Computed values

crystal, case, functional, remark, mixing energy relative to isostructural SnPt2Se6 and SnHf2Se6 sheets [meV/atom]
SnHfPtSe6 (tin hafnium platinum selenide), ultrathin sheet, DFT (PBE), doubtful: the cell and its end members may not have kept one structure, 20.11